Calculated properties

La2Lu2Co2Sn5 in Cm was studied in SCAN+rVV10 (remark: doubtful: it includes the strain energy of another functional's geometry), where its enthalpy of mixing ΔH_mix from the C2/m end members Lu4Co2Sn5 and La4Co2Sn5 equals 30.03 meV/atom.